According to DFT-PBEsol, WC2 [R-3m] (on the lattice of WB2) (remark: without LO-TO splitting) has a top zone-centre optical mode of 782 cm^-1.
At the DFT-r2SCAN level, Ag$_5$Si [P$\bar{6}$2m] shows a formation enthalpy of 0.1 eV atom⁻¹.